First-principles data

| formula | system | functional | remark | core-level Mg 2p binding-energy shift (relative to the perfect crystal) [eV] |
|---|---|---|---|---|
| periclase (magnesium oxide) | defect pair of a hydrogen interstitial defect and boron replacing magnesium (H_i–B_Mg), charge +2, atom: Mg with 6 O at 1.99 to 2.18 Å and 1 B at 2.42 Å, 2.4 Å from the defect | PBEsol ΔSCF on r²SCAN geometries | such values missed their lab check, which had only other elements; the frozen core may make Mg's shifts 10 to 20% too large | 1.03 |